Calculated properties

compound  symmetry  system  method  remark  result
a shorted capacitor of polar (Pca21) Hf0.5Zr0.5O2 (001) between W(110) electrodes  -  8 cation planes thick, ordered alloy, bcc W strained to fit the film, abrupt single-domain model, polarization counted from cubic fluorite, with Y in place of all the outermost cations and 1/2 O removed for each outermost cation at its top interface, polarized toward the top interface  LDA on r2SCAN+rVV10 geometries  not checked against measurements  internal electric field along the film normal (positive along the polarization) -1.8 MV/cm
H_i defect in amorphous In-Sn-Zn oxide, cation ratio In:Sn:Zn = 4:1:1  -  N = 150 atoms, sample 4, EF − E_CBM = 0, with respect to ½H2  DD-PBE0  a learned potential made the glass; not checked against measurements  E_f at the most stable site (q = +1) -1.14 eV; minimum formation energy across sites in the -1 charge state, excluding non-hydride configurations at -1 1.00 eV
amorphous In-Ga oxide (In:Ga = 1:2)  -  In atom (bonded to 6 O; 3.72 Å from the defect) at interstitial H (charge -1; as a hydroxyl; nearest metals Ga at 2.5 Å, Ga at 2.6 Å, In at 2.9 Å, In at 3.1 Å and Ga at 3.3 Å)  DFT-r2SCAN  such values missed their lab check, which had only other elements; a learned potential made the glass; it may ionize in a larger cell; metals trap two of the electrons, and in HSE06 such forms are almost never as stable as charge +1  nuclear quadrupole interaction constant C_Q(¹¹⁵In) 137 MHz; ηQ 0.38
hydroxylated (101) face of α-cristobalite SiO2 with 4.9 OH nm⁻² present as single silanols  -  loss peak (mostly the O-H stretch of weakly hydrogen-bonded OH bonded to Si; the higher in wavenumber of 2 such) in the infrared difference spectrum (after less before, reacting groups only, field normal to the surface, 20 cm-1 line width) of the step O-HfCl3* + O → O-HfOCl2* + Cl (earlier: HfCl4 binds at O-H and loses Cl as HCl), cell area 1.6 nm²  r2SCAN+rVV10  such values missed their lab check in r2SCAN+rVV10; the product may have lower forms  harmonic frequency ω 3777 cm-1
interstitial H in amorphous In-Ga-Zn oxide (In:Ga:Zn = 3:1:1)  -  mean over 8 sites with 1 In + 1 Zn around the site  DFT-HSE06  a learned potential made the glass; not checked against measurements; in r2SCAN it would probably ionise first at some sites  lowest Em for one H jump from metal to metal, charge -1 0.68 eV
α-AlF3(01-12) at its sixfold site  -  top Al atom (originally bonded to 6 F) carrying 1 tfac (the surface has 1 F fewer; tfac = trifluoroacetylacetonate), 1.92 nm² cell  r2SCAN+rVV10  -  Bader charge of the Al atom 2.66 e; overall QTAIM (Bader) charge of the ligands -0.83 e; outward relaxation of the Al atom -0.14 angstrom; smallest bond length linking the aluminum atom to the surface 1.79 angstrom; no. of Al-surface bonds left 5
monoclinic HfO2(010) sandwiched between TiN(001) electrodes with an excess of 7.5 O atoms/nm²  -  Hf atom (bonded to 7 O at 2.01 to 2.30 Å; 3.1 Å from the defect's centre; 3.1 Å into the monoclinic HfO2(010) from the electrode's outer plane) at interstitial H (2.1 Å into the monoclinic HfO2(010) from the electrode's outer plane) in a stack  r2SCAN ΔSCF  atoms' shifts narrowly missed their lab check; one small model of the interface; the oxide's binding energies are probably too high  Hf 4f binding energy relative to gas-phase HfF4 (solid referenced to the Fermi level, gas to the vacuum level) -8.73 eV
GaAlAs2:C (P-4m2, [C] = 3.4×10²⁰ cm⁻³, 3.12% of Al sites)  -  ordered alloy, periodically repeated neutral dopants, lattice constants fixed at the undoped r2SCAN values, no SOC  LAK on r2SCAN geometries  not checked against measurements  energy shift of the top of the valence band on doping, with the cores of the host atoms lined up 0.005 eV; spectral weight retained by the valence band edge 99 %; C contribution to the valence band maximum 0.3 %; VB edge exchange splitting (minority spin minus majority spin) 0.008 eV; shift of the conduction band minimum on doping, referenced to the host atomic cores -0.045 eV; spectral weight PKm(k) of the conduction band edge state 90 %
CH3I adsorbed on the Si-terminated Mo5Si3(110) surface  -  -  rev-vdW-DF2  this method missed its lab check on binding energies  ΔG of adsorption at 200 °C and a pressure of 10 Pa, harmonic adsorbate model 0.24 eV; ΔG of adsorption at 300 °C and a pressure of 10 Pa, harmonic adsorbate model 0.47 eV; ΔG of adsorption at 400 °C and a pressure of 10 Pa, harmonic adsorbate model 0.69 eV
W  Im-3m  randomly placed Cu atoms on W sites, 12.0 per 100 lattice sites  r2SCAN on PBEsol geometries  -  N(EF) 0.48 states/(eV atom)
amorphous In-Zn oxide (In:Zn = 2:1)  -  O atom (bonded to 4 In; 3.93 Å from the defect) at interstitial H (charge -1; as H on metal; nearest metals In at 1.8 Å, In at 2.1 Å, In at 2.4 Å, Zn at 3.0 Å and Zn at 3.1 Å)  LAK on r2SCAN geometries  such values missed their lab check; a learned potential made the glass; usually not the lowest form at this charge  C_Q (e²qQ/h) of ¹⁷O -2.42 MHz
zirconium(IV) carbide  No. 225  Sn_Zr  DFT-r2SCAN  -  QTAIM atomic charge q(Sn) 1.62 e; μ(Sn) 0 μB; relaxation volume 0.8 Å³; shortest tin-carbon distance 2.39 angstrom
A-type lanthanum sesquioxide  -  N_O-Zr_La complex, minimum-energy configuration at every charge state  DD-r2SCAN  not checked against measurements  charge-state -2 relaxation volume, Fermi level pinned to the valence band edge 1.5 Å³; defect relaxation volume in charge state -2 at EF = E_CBM 0.5 Å³; dΔE_f/dε for (001) in-plane biaxial strain (positive in tension), q = -2, εF = 0 at the VBM -58 meV/%; lowest slope of formation energy vs. tensile strain among defect orientations, uniaxial stress along [100], charge -2, Fermi level at the valence band maximum -81 meV/%; max ∂E_form/∂ε for [100] uniaxial stress, tension positive, maximum taken over orientations, charge state q = -2, εF = VBM 24 meV/%
amorphous mixed oxide of indium, gallium and zinc in the atomic proportions 2:1:2  -  In atom (neighbours O at 2.09, 2.18, 2.20, 2.22 and 2.33 Å; H at 1.81 Å; nearest metal Zn at 2.89 Å; 1.81 Å from the defect) at an O vacancy holding one H (charge +1; as H on metal; the missing O was bonded to 2 In and 1 Ga; nearest metals In at 2.0 Å, Ga at 2.0 Å, In at 2.1 Å, Ga at 3.2 Å and Zn at 3.6 Å)  LAK ΔSCF on r2SCAN geometries  not checked against measurements; a learned potential made the glass; includes a lasting rearrangement of the glass; without the cell's charged background, about 0.2 eV higher per unit of positive charge  In 3d XPS binding energy shift vs. the mean over In atoms in the defect-free film -0.14 eV
an extra Cd atom in porous organosilicate glass (SiCOH) with two methyl groups to three Si  -  charge 0, mean over cells' lowest sites  DD-PBE0 on r2SCAN geometries  not checked against measurements; the glass is a bond-switching model  insertion energy relative to an isolated Cd atom 0.04 eV
(2×2) phase of fcc-site O on Ir(111) at 1/4 ML coverage  -  surface Ir atom (bonded to O and 9 Ir, and to Co of the adsorbate; 1.1 Å below the adsorbate-free surface's top heavy atom) beside intact adsorbed Co(CO)3(NO), adsorbed at a surface density of 0.98 × 10¹⁴ per cm²  r2SCAN on r2SCAN+rVV10 geometries  partly dissociated, with a bond stretched by over 18%; at best metastable, as a reacted form is lower  atoms-in-molecules (AIM) charge on Ir in the ground state 0.15 e; final-state partial charge on Ir from Bader analysis, including the charge of the core hole -0.01 e
cubic scandium sesquioxide  No. 206  Bi_Sc, Wyckoff 8a site, 6-fold coordinated by O, mean neighbour distance 2.12 Å  G0W0 from r2SCAN + r2SCAN relaxation energies  spin-orbit coupling matters here, and is left out; the host's gap may be too narrow; not converged with the cell's size; not checked against measurements  (2+/0) defect level above the top of the valence band 2.04 eV; (0/2-) defect level above the top of the valence band 5.28 eV
non-crystalline Ga-Zn oxide of metal composition Ga:Zn = 2:1  -  Ga atom (bonded to 5 O; 2.37 Å from the defect) at interstitial H (charge -1; as a hydroxyl; nearest metals Ga at 2.4 Å, Zn at 2.5 Å, Zn at 2.7 Å, Ga at 3.2 Å and Ga at 3.2 Å)  HSE06 on r2SCAN geometries  such values missed their lab check; a learned potential made the glass; metals trap two of the electrons  nuclear quadrupole coupling constant C_Q of ⁷¹Ga 9.9 MHz
TiN(111)–orthorhombic Hf0.5Zr0.5O2–TiN(111) sandwich structure with its oxygen content raised by 5.6 atoms/nm²  -  Hf atom (bonded to 1 N at 2.01 Å and 6 O at 2.10 to 2.38 Å; bonded to the added N; 2.9 Å into the orthorhombic Hf0.5Zr0.5O2 from the electrode's outer plane that the polarization points towards) at N on O's site (4.0 Å into the orthorhombic Hf0.5Zr0.5O2 from the electrode's outer plane that the polarization points towards) in a stack  PBEsol ΔSCF on r2SCAN geometries  atoms' shifts narrowly missed their lab check; one small model of the interface; the oxide has a head-to-head domain wall; a final state screened by an electron from the metal, up to 1 eV under the poorly screened one; the oxide's binding energies are probably too high  Hf 4f binding energy relative to gas-phase HfF4 (solid referenced to the Fermi level, gas to the vacuum level) -8.28 eV
GaN(0001), with OH on three in four of the top Ga atoms and H2O on the rest, after replacing 5.7 OH per nm² by Br  -  reaction OH(surface) + HBr(g) → Br(surface) + H2O(g), 1.05 nm² cell  r2SCAN+rVV10  not checked against measurements; a rebuilt layer, which a real surface needn't reach; the polar slab has an unscreened field; the starting surface has a lower form  avg. reaction energy, zero to current coverage -0.62 eV; mean reaction energy between 2.9 nm⁻² and this coverage -0.57 eV
wurtzite ZnO  P63mc  interstitial Fe, charge +3, 5 unpaired electrons, no free-carrier scattering, 1e20 defects/cm³, averaged over directions  r2SCAN + T-matrix and Boltzmann transport  this method missed its lab check on dopants that give free carriers; the defect's scattering is probably a little low; leaves out scattering by the defect's spin or reorientation  thermal conductivity (lattice part, 200 K) 26.6 W/m·K; thermal conductivity (lattice part, 400 K) 16.3 W/m·K; thermal conductivity (lattice part, 600 K) 11.7 W/m·K
GaAs  F-43m  As vacancy at the As core of the Frank partial of vacancy type, Burgers vector 1/3⟨111⟩, line along ⟨110⟩, fault plane (111), lowest core structure found, one defect per 16.0 Å of line  DFT-r2SCAN  not checked against measurements  +1/-1 charge-state transition energy in the bulk crystal, away from the dislocation, referenced to the bulk valence band edge 0.57 eV; -1/-3 charge-state transition energy in the bulk crystal, away from the dislocation, referenced to the bulk valence band edge 0.81 eV
alpha-aluminum(III) oxide  No. 167  Y_Al-Y_Al complex, charge +2, spin 1, about C1 symmetry, nucleus: O with 3 Al at 1.85 to 1.90 Å and 1 Y at 2.15 Å, 2.28 Å from the atom with the most spin  DFT-HSE06  -  ¹⁷O Fermi contact term -16.0 MHz; uniaxial hyperfine constant b of the oxygen-17 nucleus (A∥ = a + 2b) -13.2 MHz; CQ(¹⁷O) -2.08 MHz; quadrupolar asymmetry parameter ηQ 0.70; integrated spin magnetization in the atom's Voronoi volume 0.150 electrons; integrated s spin density inside the atomic PAW sphere 0.005 electrons
initially unpassivated silicon (111), 2×2 adatom model with rest atoms, after adsorbing 10.4 bromine atoms per nm²  -  reaction Br(g) → Br(surface), 1.53 nm² surface cell  HSE06//r2SCAN+rVV10  r2SCAN+rVV10 missed its lab check on metals; a rebuilt layer, which a real surface needn't reach  avg. reaction energy, zero to current coverage -2.97 eV
cubic yttrium sesquioxide  -  Ca_Y-Ca_Y complex, charge -1, spin 1/2, on the Y site with 6 O at a mean 2.28 Å and the Y site with 6 O at a mean 2.28 Å, about C1 symmetry, nucleus: O with 3 Y at 2.25 to 2.28 Å and 1 Ca at 2.31 Å, 2.93 Å from the atom with the most spin  DD-PBE0 on HSE06 geometries  this charge is never the stable one  ¹⁷O Fermi contact term -7.18 MHz; uniaxial hyperfine constant b of the oxygen-17 nucleus (A∥ = a + 2b) -7.92 MHz; CQ(¹⁷O) -0.67 MHz; integrated spin magnetization in the atom's Voronoi volume 0.044 electrons
transition state of the gas-phase reaction Ru(C2H5)Cp(CO)2 + Si(CH3)(OSiH3)3 → Ru(CH3)Cp(CO)2 + Si(OSiH3)3(CH2CH3)  -  singlet path; second reactant: a molecular model of a methyl; surface modeled: a low-k organosilicate  ωB97X-D3(BJ)  -  r_Si–C (forming bond) 2.73 angstrom; Mayer bond order of the forming Si-C bond 0.12
CH3CH(CH3)OH* → CH3C(CH3)OH* + H* on Mo(110) already carrying 4.5 × 10¹⁴ N(CH3)2/cm²  -  surface cell area 1.12 nm²  harmonic transition-state theory on r2SCAN+rVV10//rev-vdW-DF2  the same calculation in rev-vdW-DF2 missed its lab check on clean surfaces' barriers; the layer rearranges into a higher form than its reference, and a lower one may exist; may be too fast, as any rise to the separated fragments isn't counted  log10(kf/s⁻¹) at 200 °C -5.8; log10(kf/s⁻¹) at 300 °C -2.9; log10(kf/s⁻¹) at 400 °C -0.9; log10 of the probability of reaction per impinging gas molecule at 300 °C, provided the layer does not block it -15.8
Al(CH3)3* → Al(CH3)2* + CH3* on the (110) face of IrAl, Al/Ir-terminated, with 7.8 Cl nm⁻² preadsorbed  -  surface cell area 1.02 nm²  harmonic transition-state theory on optB88-vdW//rev-vdW-DF2  the same calculation in rev-vdW-DF2 missed its lab check on clean surfaces' barriers; the layer rearranges into a higher form than its reference, and a lower one may exist; only an estimate, as no saddle converged  log10 of the reverse rate constant in s⁻¹ at 300 °C, per site at unit coverages 10.2
otherwise H-covered 4H-SiC(11-20)  -  reaction SiH2Cl* + H* → SiH2* + HCl(g) (elimination from an adsorbed fragment; the group's Cl leaves with the other site's H) at two bonded surface atoms (Si-SiH2Cl and C-H), 1.07 nm² cell  transition-state theory on HSE06-D3(BJ)//r2SCAN+rVV10 with a ωB97M-V cluster correction  not checked against measurements; the reference surface relaxed to a lower form  log₁₀(k/s⁻¹) for barrier crossing at 1100 °C -0.2; log₁₀(k/s⁻¹) for barrier crossing at 1350 °C 1.9; log₁₀(k/s⁻¹) for barrier crossing at 1600 °C 3.4
zinc-blende GaP  F-43m  Rh on Ga's site, net spin 1 μB at charge +1 and 0 μB at charge 0  DFT-HSE06  the spin is unsure; a lower electronic state was found; the carrier changes its orbital on the way; from an extrapolated curve; such barriers missed their lab check, and real ones can be far lower  height of the crossing point above the initial-state minimum in the configuration coordinate diagram, hole capture at q = 0 0.06 eV
CCCCC on the (101) face of Al/Cu-terminated θ-CuAl2  -  -  rev-vdW-DF2  the surface itself rearranges  shortest C-Al distance (adsorbate C, surface Al) 1.94 angstrom; shortest C-Cu distance (adsorbate C, surface Cu) 2.12 angstrom; longest C-C bond length in the adsorbate 1.38 angstrom
the aqueous cleavage of the Hf-N bond of HfF3-NHHf(OH)3 (a cluster model of the oxidised surface of a nitride of Hf) by HF  -  3 further explicit waters, etchant at 1 mol/L, a path on which the metal first binds the new group  LC-ωPBE-D3(BJ)/SMD//B3LYP-D4  this method missed its lab check; includes the metal's uptake of water; the metal may hold too few waters; forms with a further bridge, which can be much lower, were left out  reactant-complex free energy at 25 °C, referenced to the free reactants -183.0 kJ/mol; ΔG_TS1 relative to the sum of the isolated reactants (Hf–F bond making, T = 25 °C) -147.9 kJ/mol; ΔG of the intermediate vs. separated reactants (bond intact, new ligand other than H2O on the metal, 25 °C) -240.3 kJ/mol; G(TS2) − G(separated reactants) for the Hf–N bond-breaking step at 25 °C -167.4 kJ/mol; product-complex free energy at 25 °C, referenced to the free reactants -283.1 kJ/mol